Task: estimate the BLYP result for cubic TaRu$_{3}$ intermetallic (space group Pm-3m, cubic).
Answer: formation energy -0.20 eV/atom

Q: What does RPA@r2SCAN give for rhombohedral PdGeF$_{6}$ (space group R-3m, rhombohedral) (remark: doubtful: it includes the strain energy of another functional's geometry)?
A: The formation energy is -1.38 eV/atom.

Task: estimate the MACE-MPA-0 (machine-learned potential) result for tetragonal NiCu$_{3}$Al$_{4}$ intermetallic (space group P4/mmm, tetragonal) (remark: doubtful: it relaxed to a cell whose proportions differ from the given one's by over 8%).
Answer: formation energy -0.30 eV/atom

Q: What does WC give for monoclinic Mg$_{2}$Zn$_{2}$SeS$_{3}$ (space group C2, monoclinic) (remark: doubtful: it includes the strain energy of another functional's geometry)?
A: The formation energy is -1.07 eV/atom.

Task: estimate the DFT (LDA) result for trigonal Ga$_{8}$N$_{5}$P$_{3}$ (space group P3m1, trigonal) (remark: doubtful: it includes the strain energy of another functional's geometry).
Answer: formation energy -0.42 eV/atom

Task: estimate the MS2 result for CaRhCu4 (space group F-43m) (remark: doubtful: it includes the strain energy of another functional's geometry).
Answer: formation energy -0.03 eV/atom

Q: What does PET-OMat-S (machine-learned potential) give for tetragonal TaTiHf$_{4}$Si$_{4}$ (tantalum titanium hafnium silicide) (space group P4/m, tetragonal)?
A: The formation energy is -0.80 eV/atom.

Q: What does PET-OMAD-S (machine-learned potential) give for rhombohedral In$_{4}$BPSb$_{4}$ (space group R3m, rhombohedral)?
A: The formation energy is 0.16 eV/atom.

Task: estimate the MS2 result for ScGeSbTe4 (space group R3m) (remark: doubtful: it includes the strain energy of another functional's geometry).
Answer: formation energy -0.49 eV/atom

Task: estimate the rVV10 result for hexagonal SnHgSeTe (space group P6$_{3}$mc, hexagonal).
Answer: formation energy -0.10 eV/atom

Q: What does DFT-r2SCAN give for BaInGa2Ge (space group Imm2)?
A: The formation energy is -0.43 eV/atom.

Task: estimate the DFT (LDA) result for orthorhombic Cd$_{2}$ZrO$_{4}$ (cadmium zirconium oxide) (space group Pbam, orthorhombic) (remark: doubtful: it includes the strain energy of another functional's geometry).
Answer: formation energy -2.32 eV/atom